Computed values

[PET-OMat-S (machine-learned potential)] orthorhombic Al₃Ga₃As₂Sb₄ in C222: formation energy = -0.21 eV per atom
[GGA-PBE] Ba2Mg3HfZrCo2 in Pm: formation energy = 0.12 eV per atom
[GGA-PBEsol] orthorhombic GaAlSb₂ in Pmc2₁: formation energy = -0.10 eV per atom
[r2SCAN+D3(BJ)] rhombohedral B₄N₃P in R-3m: formation energy = -0.84 eV per atom
[r2SCAN+D3(BJ)] α-Si3N4 in P31c (remark: doubtful: it includes the strain energy of another functional's geometry): formation energy = -1.38 eV per atom [lab value: formation enthalpy = -828.9 kJ/mol (α)]
[GGA-PBE] triclinic CoNiCd₂Sb₈ in P-1: formation energy = 0.01 eV per atom
[PBE+D3(BJ)] monoclinic Hf₂TiS₆ in C2/m: formation energy = -1.59 eV per atom
[GGA-PBEsol] monoclinic YSc₄Al₂InN₈ in Pm: formation energy = -1.48 eV per atom
[r²SCAN] orthorhombic Cs₃Rb₃Cl₃IBr₂ in Cmm2 (remark: doubtful: it includes the strain energy of another functional's geometry): formation energy = -2.10 eV per atom
[rSCAN] L12 LaPb3 in Pm-3m: formation energy = -0.54 eV per atom [lab value: formation enthalpy = -206 kJ/mol (AuCu3 type, 298 K, calorimetry)]
[revPBE] tetragonal ZrHfN₂ in P4/mmm (remark: doubtful: it includes the strain energy of another functional's geometry): formation energy = -1.59 eV per atom
[GGA-PBE] W3Pd2GeSi3 in Fmm2: formation energy = 0.09 eV per atom
[optB86b-vdW] In2SeS in P-3m1 (remark: doubtful: it includes the strain energy of another functional's geometry): formation energy = -0.54 eV per atom
[PET-MAD-S 1.6 (machine-learned potential)] cubic PtInAl in F-43m: formation energy = -0.70 eV per atom
[PET-OMAD-S (machine-learned potential)] Y2C electride in R-3m: formation energy = -0.33 eV per atom
[DFT-LDA] orthorhombic CdSn₃O₄ in Amm2 (remark: doubtful: it includes the strain energy of another functional's geometry): formation energy = -1.37 eV per atom
[PBE+D3(BJ)] monoclinic TaNbS₄ in P2/m, isolated sheet, 1L nanosheet: formation energy = -1.05 eV per atom
[GGA-PBEsol] monoclinic LiCuO₂ in C2/m: formation energy = -1.16 eV per atom
[MACE-MPA-0 (machine-learned potential)] SnGe in Pmma: formation energy = 0.07 eV per atom
[PW91] corundum-type gallium(III) oxide (remark: doubtful: it includes the strain energy of another functional's geometry): formation energy = -1.84 eV per atom [lab value: Ga2O3 (C2/m): formation enthalpy = -1080 kJ/mol (298 K)]
[r²SCAN] orthorhombic Mg₂Zn₃O₅ in Imm2: formation energy = -2.16 eV per atom
[SevenNet-0 (machine-learned potential)] monoclinic Hg₄TiGeSe₈ in C2: formation energy = -0.39 eV per atom
[PBE+D3(BJ)] Hf3S4Se2 in C2/m: formation energy = -1.57 eV per atom
[DFT-LDA] Zr2V2S3Se5, sheet (remark: doubtful: it includes the strain energy of another functional's geometry): formation energy = -1.06 eV per atom